First-principles data

r2SCAN gives dilute-limit Zn incorporation in Fe3Co in P4/mmm an E_sol(Zn) of 0.22 eV, an E_sol(Zn) at the solubility limit of 0.25 eV and a lattice volume change per dissolved zinc atom of 2.6 Å^3. r2SCAN predicts that dilute-limit Zn incorporation in Ta5Si3N in P63/mcm has an E_sol(Zn) of 0.42 eV, an E_sol(Zn) at the solubility limit of 0.42 eV and a lattice volume change per dissolved zinc atom of 1.3 Å^3. r2SCAN gives dilute-limit Zn incorporation in Y2Ge5 in Pmmn an E_sol(Zn) of 0.46 eV, an E_sol(Zn) at the solubility limit of 0.72 eV and a lattice volume change per dissolved zinc atom of 1.1 Å^3. r2SCAN predicts that a dilute Zn solute in Co2AlSi2 in P-3m1 has an E_sol(Zn) of 0.67 eV, an E_sol(Zn) at the solubility limit of 0.67 eV and a lattice volume change per dissolved zinc atom of 0.3 Å^3. r2SCAN predicts that dilute-limit Zn incorporation in Cr3Si4 in I4/mmm has an E_sol(Zn) of 0.83 eV, an E_sol(Zn) at the solubility limit of 0.92 eV and a lattice volume change per dissolved zinc atom of 1.8 Å^3. r2SCAN predicts that dilute-limit Zn incorporation in AlB2-type niobium diboride in P6/mmm has an E_sol(Zn) of 1.66 eV, an E_sol(Zn) at the solubility limit of 1.66 eV and a lattice volume change per dissolved zinc atom of -0.7 Å^3. r2SCAN predicts that dilute-limit Zn incorporation in NiSi (nickel monosilicide) in Pmmn has an E_sol(Zn) of -0.05 eV, an E_sol(Zn) at the solubility limit of 0.24 eV and a lattice volume change per dissolved zinc atom of 1.2 Å^3. r2SCAN gives a dilute Zn solute in Pt2Si3 in P63/mmc an E_sol(Zn) of -0.59 eV, an E_sol(Zn) at the solubility limit of -0.18 eV, a lattice volume change per dissolved zinc atom of 1.0 Å^3 and an E_bind(Zn–vac) of -0.30 eV. r2SCAN predicts that dilute-limit Zn incorporation in ε-cobalt monosilicide has an E_sol(Zn) of 0.28 eV, an E_sol(Zn) at the solubility limit of 0.41 eV and a lattice volume change per dissolved zinc atom of 3.4 Å^3. r2SCAN predicts that dilute-limit Zn incorporation in Zr6C5 in C2/m has an E_sol(Zn) of 1.93 eV, an E_sol(Zn) at the solubility limit of 2.40 eV and a lattice volume change per dissolved zinc atom of 11.2 Å^3. r2SCAN predicts that a dilute Zn solute in HfTa5Mo6 in Immm has an E_sol(Zn) of -0.01 eV, an E_sol(Zn) at the solubility limit of 0.59 eV and a lattice volume change per dissolved zinc atom of -0.4 Å^3. r2SCAN gives dilute-limit Zn incorporation in FeB-type hafnium monosilicide in Pnma an E_sol(Zn) of -0.15 eV, an E_sol(Zn) at the solubility limit of -0.05 eV and a lattice volume change per dissolved zinc atom of 2.5 Å^3.